the gas-phase dissociation Ru(C6H6)(chd) → Ru(chd) + C6H6 (chd: 1,3-cyclohexadiene) was studied in ωB97M-V//ωB97X-D3(BJ) (remark: not checked against measurements), where its BDE at 0 K equals 3.03 eV.
the carbon atom adsorbed on the Si termination of NbSi2(10-12) (most favorable site, 1.0 C atoms nm⁻²) was studied in r²SCAN+rVV10 on rescaled rev-vdW-DF2 geometries (remark: the same calculation in rev-vdW-DF2 missed its lab check on pure metals), where its adsorption energy E_ads of C referenced to CH4(g) − 2 H2(g) (negative when exothermic) equals 1.97 eV.
Interstitial N in wurtzite AlN [P63mc] (charge +2, spin 1/2, about C1 symmetry, nucleus: N with 4 Al at 1.82 to 1.91 Å, 2.84 Å from the atom with the most spin) was studied in PBEsol on HSE06 geometries (remark: the sign means little, as η is near 1), where its CQ(¹⁴N) equals 0.32 MHz.
Within BEEF-vdW + harmonic transition-state theory on rescaled rev-vdW-DF2 geometries and vibrations, outward diffusion of H at the Ru/Si-terminated CsCl-type RuSi(110) surface (H coverage 1.4 atoms/nm², from the most stable site at 2.15–4.3 Å depth to the most stable subsurface site up to 2.15 Å deep, tunneling neglected) (remark: not checked against measurements) is found to have a decimal logarithm of the rate constant k in reciprocal seconds at 200 °C of 11.8, a decimal logarithm of the rate constant k in reciprocal seconds at 300 °C of 12.0 and a decimal logarithm of the rate constant k in reciprocal seconds at 400 °C of 12.2.
Within PBE0-D3(BJ)//ωB97X-D3(BJ), the gas-phase DEA reaction GaHBr2 + e⁻ → GaBr2⁻ + H (remark: not checked against measurements) is found to have a thermodynamic energy threshold E_thr at 0 K of -0.01 eV.
Within RPBE on rescaled rev-vdW-DF2 geometries, Al in place of one Ir atom 2.2 Å below the stepped Ir(211) surface (remark: the same calculation in rev-vdW-DF2 missed its lab check on pure metals) is found to have an energy to replace one iridium atom with aluminum using the elemental solids as reservoirs of -1.85 eV and a segregation energy relative to the equivalent site 4.6 Å below the surface (negative if this site is favored) of -0.54 eV.
Bis(cyclopentadienyl)cobalt adsorbed on a full inhibitor layer of butanethiol (bound by BuSH → C4H9S* + ½ H2; 6.1 per nm²), less one molecule per cell, on bare Cu(111) (1.48 nm² cell) was studied in r²SCAN+rVV10 (remark: not checked against measurements), where its adsorption energy for molecular (undissociated) adsorption, negative if favorable equals -0.62 eV.
Within PBE0-D3(BJ) on r²SCAN+rVV10 geometries, the reaction Si-N + NH3 → Si-NH2 + H-N of one molecule with one Si-N bond in non-crystalline SiCN hydrogenated to 21 at.% H (cell formula Si46N32C26H28) (Si–N scission at a site chosen as representative, 1.73 Å bond, target Si bound to 1 H, 2 N and 1 C, leaving-group N shared by 3 Si with its other bonds at 123° and 126° to the cleaved one) (remark: the glass is a bond-switching model; this glass's gap and easiest reactions may be those of defects) is found to have a calculated Eg(Γ) before the molecule arrives of 3.19 eV and a calculated supercell band gap at Γ with the unreacted molecule nearby of 2.98 eV.
a near-interface Si dangling bond (three Si–C back bonds) in polar-face 4H-SiC/SiO2 after F addition (0.8 Å into the 4H-SiC from its (0001) silicon-face interface with SiO2 (interface 1)) was studied in r2SCAN (remark: one site in one model; the site was built around H, so may be tight; a lower structure may be missing; not checked against measurements), where its detachment energy of fluorine as a free atom, with the charge state staying at 0 equals 6.07 eV, its E_bind relative to an isolated F atom (Fermi energy at the 4H-SiC VBM, positive for exothermic binding) equals 4.80 eV, its fluorine binding energy referenced to the isolated atom (Fermi energy at the center of the 4H-SiC bandgap, positive if favorable) equals 6.07 eV and its energy gain on capture of a neutral F atom from vacuum (Fermi level at the 4H-SiC conduction-band minimum, positive if exothermic) equals 6.07 eV.
Within PBEsol ΔSCF on HSE06 geometries, the mean line of the regular Hf atoms inside the amorphous HfO2 in a stack of amorphous HfO2 on amorphous SiO2 (model 2) (remark: one small model of the interface) is found to have a ΔEB(Hf 4f) relative to HfF4(g) (solid from E_VBM of a-HfO2, gas from E_vac) of -10.49 eV.
Within HISS, a water interstitial (H2O or 2 OH) in amorphous In-Ga-Zn oxide of atomic ratio In:Ga:Zn = 2:1:1 (at a site beside a void where it rests at charge 0 as two hydroxyls, with O bonded to Zn at 2.07 Å, In at 2.16 Å, In at 2.55 Å, and O bonded to Zn at 1.99 Å, In at 2.10 Å) (remark: a learned potential made the glass; not checked against measurements, and a related check on crystals missed; one site in one model; includes a lasting rearrangement of the glass) is found to have a reaction energy for dissociation of the molecule into two hydroxyls of -0.77 eV.
Within PBE0-D3(BJ)//ωB97X-D3(BJ), the gas-phase dissociative ionization e⁻ + SiH3(NHtBu) → SiH2(NHtBu) + H⁺ + 2 e⁻ (remark: not checked against measurements) is found to have a thermodynamic energy threshold E_thr at 0 K of 17.24 eV.
Within B2GP-PLYP-D3(BJ)//ωB97X-D3(BJ), electron-impact dissociative attachment of NiF3 gas forming NiF2 and F⁻ (remark: not checked against measurements; an electronic state is unsure) is found to have a thermodynamic energy threshold E_thr at 0 K of -1.76 eV.
Within optB88-vdW//r²SCAN+rVV10, tetrakis(dimethylamido)hafnium adsorbed on a full inhibitor layer of butanethiol (bound by BuSH + OH* → C4H9S* + H2O; 3.1 per nm²) on a-Ta2O5 with a surface OH coverage of 4.7 per nm² (surface cell area 1.27 nm²) (remark: not checked against measurements; one patch of a glass that a learned potential made; the slab has a lower form) is found to have an adsorption energy for molecular (undissociated) adsorption, negative if favorable of -1.68 eV.
Within r2SCAN, an O vacancy near the interface of amorphous Al2O3 on amorphous InGa3Zn2O8 (0.4 Å into the amorphous Al2O3 from interface 2, total charge +1, reaction: H in the O vacancy → the vacancy + H on a nearby anion) (remark: one path at one site in one model; the products have a lower arrangement; only H's modes are counted; not checked against measurements) is found to have a zero-point energy correction to the forward activation energy, with hydrogen of -0.078 eV, a zero-point correction to the forward migration or reaction barrier for ²H of -0.055 eV, a ZPE(transition state) − ZPE(final state) for hydrogen of -0.154 eV, a ΔZPE‡_rev (D) of -0.109 eV, a ΔZPE of reaction for H of 0.076 eV and a ZPE correction to the reaction energy (D) of 0.054 eV.
The I1 stacking fault on (0001) in BeO [P63mc, no. 186] (compressed by 3% perpendicular to the plane, with the work term for that constant stress included) was studied in PBEsol on r²SCAN geometries, where its potential energy offset for electrons across the fault, cation-face side minus anion-face side equals -0.183 eV.
Substitutional manganese on the aluminum site in corundum (Al2O3) (Δμi = 0 for all elements, relative to the elemental phases) was studied in r²SCAN with HSE06 band edges (remark: not checked against measurements), where its defect formation enthalpy with the Fermi energy at midgap equals 3.61 eV and its most stable charge state with the Fermi level at midgap equals 0.00 e.
Within r2SCAN, the nitrogen-carbon pair (N_{Si}–C_{i}) in diamond cubic Si [Fd-3m, no. 227] (charge state -1, C1 symmetry) is found to have a mean N–Si distance over 3 neighbors of the defect N atom in a 64-site cell with one k-point of 1.772 Å, a mean C–Si distance over 4 neighbors of the defect C atom in a 64-site cell with one k-point of 1.984 Å and a net integrated spin magnetization of 0 Bohr magnetons.
Within r²SCAN+rVV10, hydroxylated bixbyite In2O3(111), with 3.4 bridging OH per nm², after adsorbing 2.3 HF per nm² (1.78 nm² cell) (remark: a rebuilt layer, which a real surface needn't reach) is found to have a ⟨q_Bader⟩, added F, CN_In = 1 of -0.78 e and a r(F-In), average bond length for added F atoms bonded to 1 In of 2.049 Å.
Within transition-state theory on optB88-vdW//r²SCAN+rVV10, the reaction O-H* + Ru(tmm)(CO)3 → O-Ru(CO)3(tmm·H)* (Ru(tmm)(CO)3 = tricarbonyl(trimethylenemethane)ruthenium) at a full inhibitor layer of acetylacetone (enol) (bound by Hacac + OH* → C5H7O2* + H2O; 2.8 per nm²), less one molecule per cell, on Cu2O(100) with 5.6 bridging OH per nm² (a model of copper's native oxide) (1.43 nm² cell, gas at 10 Pa) (remark: not checked against measurements; the product can fall back, so it assumes a further step that takes 1 s; with estimated vibrations) is found to have a log10 of the site-normalized net reaction rate in s⁻¹ at 150 °C, with competing channels neglected of -12.0, a log10 of the site-normalized net reaction rate in s⁻¹ at 250 °C, with competing channels neglected of -12.4 and a log10 of the site-normalized net reaction rate in s⁻¹ at 350 °C, with competing channels neglected of -12.6.
the Cl ligand transfer (C5H5)TiCl3(a) + Al(CH3)2(a) → (C5H5)TiCl2(a) + Al(CH3)2Cl(a) on the (110) face of Al3Ti terminated by aluminum was studied in harmonic transition-state theory on optB88-vdW//rev-vdW-DF2 (remark: the same calculation in rev-vdW-DF2 missed its lab check on barriers; an adsorbate has partly split; further bonds break past the saddle), where its log10 of the reverse rate coefficient in s⁻¹ per surface site at 300 °C, for unit coverages of the reacting species equals 6.1.
Within HSE06 on r²SCAN geometries, an O atom (bonded to 4 In; 3.64 Å from the defect) at an O vacancy holding two H (charge +2; as one H on metal and a hydroxyl; the missing O was bonded to 1 In and 2 Ga; nearest metals Ga at 1.7 Å, Ga at 2.2 Å, In at 2.4 Å, In at 3.2 Å and Ga at 3.4 Å) in amorphous indium gallium oxide with an atomic In:Ga ratio of 3:1 (remark: such values missed their lab check; a learned potential made the glass; includes a lasting rearrangement of the glass) is found to have a ¹⁷O quadrupole coupling C_Q (eQV_zz/h) of 3.33 MHz.
The Co solute–vacancy exchange jump into a neighboring Rh site of Rh [Fm-3m, no. 225] (jump distance 2.69 Å, fractional displacement (0, 0.5, 0.5)) was studied in RPBE + a wind-force scattering model (remark: the same calculation in r2SCAN missed its lab check; two electronic states nearly tie, and the other would give another value; its sign is often wrong in transition metals), where its wind effective valence times resistivity, K, with the current parallel to the atomic jump (negative sign for a wind force along the electron flow) equals 63 μΩ cm.
gaseous HCS (name: thioformyl radical) was studied in binary-encounter-Bethe (BEB) theory on Hartree-Fock orbitals with an ωB97M-V threshold, where its peak total electron-impact ionisation cross-section equals 5.76 Å².
Ru in place of one Si atom 2.5 Å below the Ni/Si-terminated NiSi(111) surface (axes b < a < c, Ru relaxes off the site) was studied in rev-vdW-DF2 (remark: a whole plane shifted sideways, so it may depend on the slab's size), where its Ru z-coordinate relative to the top atoms of the clean slab (positive towards vacuum) equals -1.54 Å, its off-site displacement of Ru equals 1.19 Å, its nearest Ru–Si separation equals 2.37 Å, its nearest Ru–Ni separation equals 2.42 Å, its Ru Bader charge equals -0.53 e and its largest atomic displacement in the host lattice equals 0.84 Å.
A surface W atom (bonded to H and 10 W, and to C of the adsorbate; level with the adsorbate-free surface's top heavy atom) beside intact adsorbed acetylacetone (enol) on bare W(110) (coverage 0.88 per nm²) was studied in r²SCAN ΔSCF on r²SCAN+rVV10 geometries (remark: its lab check passed, but had no case like this), where its W 4f7/2 core-level binding energy relative to EF (calibrated against one experimental peak) equals 31.28 eV, its binding energy offset of the tungsten 4f7/2 photoemission peak from the substrate's own peak equals -0.11 eV, its initial-state part of BE(W 4f7/2) − BE(substrate W 4f7/2) equals 0.04 eV and its final-state contribution to the W 4f7/2 core-level shift relative to the substrate peak equals -0.15 eV.
Within r²SCAN+rVV10, a free-standing (001) slab of polar orthorhombic (Pca21) Hf0.5Zr0.5O2 with 4 cation layers (polar along c, alternating Hf/Zr cation planes, 26 Å² surface cell with 2 O per face exchanged for 2 F each, faces named after the polarization direction as cut) (remark: not checked against measurements; the film left that phase as it relaxed, and what it became depends on the search; rough, as the bare film leaves this phase) is found to have an E_sub per substitution of 2 F for one O on the pristine slab, using HF and producing H2O (negative when energetically favoured) of -2.664 eV.
gaseous Al(acac)⁺ (doublet, cation of: (acetylacetonato)aluminium) was studied in ωB97X-D3(BJ), where its Hirshfeld charge q(Al) equals 0.77 e, its net Hirshfeld charge on the acetylacetonato ligand equals 0.23 e, its Hirshfeld spin density on Al equals 0.90 and its Hirshfeld spin population on the acetylacetonato ligand equals 0.10.
Within rev-vdW-DF2, HI on Ru(0001) with 5.9 preadsorbed I atoms per nm² (supercell area of 1.02 nm²) (remark: this method missed its lab check on clean surfaces; an adsorbed state may be short-lived) is found to have a ΔΔE_ads vs. clean surface (positive = weaker binding) of 0.04 eV.
the aqueous cleavage of the Si-H bond of Si(SiH3)(OH)2-H (a cluster model of silicon) by HF (3 further explicit waters, etchant at 1 mol/L, associative path) was studied in LC-ωPBE-D3(BJ)/SMD//B3LYP-D4 (remark: this method missed its lab check; the change with temperature is unreliable), where its lg(k/s⁻¹) per bond from Eyring theory at 80 °C and c(etchant) = 1 mol/L equals 1.2.
the reaction Al(N(CH3)2)3Br* → Al(N(CH3)2)3* + Br* on Al/Sc-terminated Al3Sc(111) was studied in harmonic transition-state theory on RPBE//rev-vdW-DF2, where its log10 kf(200 °C) in s⁻¹ equals 11.5, its log10 kf(300 °C) in s⁻¹ equals 12.1, its log10 kf(400 °C) in s⁻¹ equals 12.5 and its log10 of the reverse rate coefficient in s⁻¹ per surface site at 300 °C, for unit coverages of the reacting species equals 5.0.
Within ωB97M-V/SMD//B3LYP-D4, the aqueous cleavage of the B-O bond of [B(OH)F2-OSiH3]⁻ (a cluster model of borosilicate glass) by HF with H3O⁺ (3 further explicit waters, etchant at 1 mol/L, its parts already together, dissociative path) (remark: this method missed its lab check; the change with temperature is unreliable) is found to have a ΔG‡ at 80 °C (maximum rise in G from the reactants or any prior minimum) of 47.4 kJ mol⁻¹ and a log10 of the pseudo-first-order Eyring rate constant per bond in s⁻¹ at 80 °C and 1 mol/L preassociated etchant of 5.9.